DFT results

formula	space group	case	method	remark	binding energy (most stable structure identified, positive for attraction and negative for repulsion) [eV]
Mo	Im-3m	Mn-O pair (Mn on Mo's site and interstitial O), 108-site supercell	r2SCAN	not checked against measurements; the functionals find different magnetic states; this functional magnetizes the host in some of these cells, perhaps spuriously	0.867